Ir in Cu by r2SCAN -> slope of the stacking-fault energy 2.67 mJ/m² per at.%, stacking-fault energy of the pure metal 51.1 mJ/m², volume added per dissolved atom 3.79 Å³
dilute alloy of Pd in Cu by r2SCAN -> slope of the stacking-fault energy 1.20 mJ/m² per at.%, stacking-fault energy of the pure metal 51.1 mJ/m², volume added per dissolved atom 4.03 Å³